First-principles data

[GGA-PBEsol] Σ3 (111)[1-10] symmetric tilt grain-boundary diffusion of the substitutional P–vacancy pair, vacancy on Ni sites, in CsCl-type NiAl (remark: not checked against measurements): segregation energy from the same defect in bulk NiAl (negative if bound) = -1.42 eV